When Cs2MnF2Cl4 [I4/mmm] is calculated with DFT (PBEsol), the volume is 26.6 Å³/atom. When Mg2NiO4 [Imma] is calculated with hybrid DFT (HSE06), the computed E_gap is 1.97 eV. When Mg8SeTe7 [Pmm2] (+4.5% [010] uniaxial strain, lateral dimensions fixed) is calculated with r2SCAN0, the computed E_gap is 3.76 eV. We ran DFT (r2SCAN) on SrMnInP [P4/nmm] and found that its density of electronic states g(E) within roughly 0.2 eV on either side of the Fermi level is 0.555 states/eV per atom, its spin polarisation of the electronic states near the Fermi level is -27.63 % and its maximum local spin moment is 3.988 Bohr magnetons. When Ti4CuAl [P4/mmm] (under biaxial strain of +1.5% in the (110) plane, other dimensions fixed) is calculated with DFT (PBEsol), the density of electronic states g(E) within roughly 0.2 eV on either side of the Fermi level is 0.962 states/eV per atom, the elastic strain energy is 5.368 meV atom⁻¹ and the direction-averaged in-plane stress σip (positive for tension) is 3.747 GPa. We ran vdW-DF-cx on In2Al2SeS3 [C2/m] (ordered C2/m structure with 60% unlike-atom pairs) and found that its density of electronic states g(E) within roughly 0.4 eV on either side of the Fermi level is 0.084 states/eV per atom. We ran MACE-MPA-0 (machine-learned potential) on WCo4Pt [F-43m] and found that its formation energy is -0.05 eV atom⁻¹. When Ti3InO [Cmcm] is calculated with rMS-RPBEl, the density of electronic states g(E) within roughly 0.2 eV on either side of the Fermi level is 0.578 states/eV per atom. When Mo4IrRhCo2 [P4/mmm] is calculated with DFT (r2SCAN), the volume is 13.7 Å³/atom. We ran DFT (PBEsol) on Cd3BeSeTe3 [P3m1] and found that its me* is 0.09 m_e. When Fe5Sn2Si [Cmmm] is calculated with DFT (PBEsol) (remark: not the ground state), the density of electronic states g(E) within roughly 0.4 eV on either side of the Fermi level is 1.029 states/eV per atom, the spin polarisation of the electronic states near the Fermi level is 14.47 % and the maximum local spin moment is 2.590 Bohr magnetons. We ran PBEsol+SOC on Sc6Ru4FeCo [P4/mmm] ([100] axis strained uniaxially by +2%) and found that its net magnetization is 0.12 μB per atom. We ran DFT (r2SCAN) on Zr3Nb3Ge2Si [P-62m] and found that its optical reflectance for 589 nm light is 59.95 %, its 589 nm refractive index is 3.574, its Im(ñ) at 589 nm is 3.844, its 193 nm refractive index is 1.832 and its Im(ñ) at 193 nm is 1.971. When Fe3IrN [Pm-3m] is calculated with HSE12, the net magnetization is 2.00 μB per atom. We ran hybrid DFT (HSE06) on UNi6Ge6 [P6/mmm] and found that its net magnetization is 0.41 μB per atom. When Mg3Hg2S4Te [Imm2] is calculated with DFT (PBEsol), the volume is 25.4 Å³/atom.